Zr3HfN4 in Cmmm; DFT-r2SCAN; bulk modulus 266 GPa
TiTaNbC3 in I4mm; DFT-PBEsol; bulk modulus 311 GPa
strontium disilicide (SrSi2) in R-3m; PET-OMAD-S (machine-learned potential); bulk modulus 56 GPa; vs expt.: SrSi2 (SrSi2 type, P4332): bulk modulus = 50.3 GPa
vanadium diboride (VB2) in P6/mmm, at the lattice parameters of TaB2; DFT-PBEsol; bulk modulus 146 GPa; vs expt.: unstrained VB2 (P6/mmm): bulk modulus = 322 GPa
potassium (K) in Im-3m, at 6 gigapascals; DFT-PBE; bulk modulus 22 GPa; vs expt.: K (Im-3m) at ambient pressure: bulk modulus = 3.2 GPa (300 K)
TiTaGe2 in R-3m; DFT-r2SCAN; bulk modulus 137 GPa
ScCu2Ga in Fm-3m, at the lattice parameters of ScNi2Ga; PET-OMAD-S (machine-learned potential); bulk modulus 147 GPa
Ag2CuAl in I-4m2; EAM (force field); bulk modulus 123 GPa
zinc-blende CdTe in F-43m, -3% uniaxial strain along [001]; DFT-PBEsol; bulk modulus 43 GPa; vs expt.: unstrained CdTe (cubic ZnS type, F-43m): bulk modulus = 42 GPa (mean cation polyhedral modulus, equals crystal's by symmetry)
Nb3Al5 in P4/mmm; DFT-PBEsol; bulk modulus 141 GPa
silver metasilicate (Ag2SiO3) in Cmcm; PET-OMAD-S (machine-learned potential); bulk modulus 71 GPa
V3HfCN3 in P4mm; DFT-PBEsol; bulk modulus 286 GPa